Computed values

Within PBE, Al4Li5 (space group P-3m1, #164) is found to have an enthalpy of formation of -0.20 eV/atom.
The (110) surface of Cs2LiCl3 (space group Cmcm) (8.4 Å film) was studied in PBE+D3, where its computed direct band gap equals 4.328 eV.
The (110) facet of ferrite (elemental iron) (22.0 Å thick film) was studied in PBEsol, where its density of states N(E) averaged over approximately E_F ± 0.2 eV equals 1.041 states/eV per atom, its spin polarisation near the Fermi level equals 26.95 % and its largest local spin magnetic moment μ_spin equals 2.589 μ_B.
Neutral sulfur on the molybdenum site (S_Mo) (site 1 of 2) in MoS2Se2Sn (space group P3m1, #156) (36-atom supercell) was studied in r2SCAN+rVV10, where its density of states N(E) averaged over approximately E_F ± 0.4 eV equals 0.258 states/eV per atom.
The (110) facet of nickel disilicide (space group Fm-3m, #225) (3.8 Å thick film) was studied in PBE, where its density of states N(E) averaged over approximately E_F ± 0.2 eV equals 0.328 states/eV per atom.
Within r²SCAN, a slab model of the (101) surface of FeNi (t_film ≈ 10 Å, surface ∥ parent {111}_cubic, outermost Fe → Mn) is found to have a work function φ of 4.73 eV.
Within PBE+D3(BJ), a 2D sheet of BiSbSeTe2 (space group R3m, #160) (1 ML) is found to have an electron effective mass of 0.10 m_0.
Within HSE06@PBE, a neutral sulfur vacancy (V_S) in a sheet of Al2H2O3S (32-atom supercell) is found to have a computed widest DOS gap near the Fermi level E_F of 4.000 eV and a computed occupied-unoccupied gap of 4.000 eV.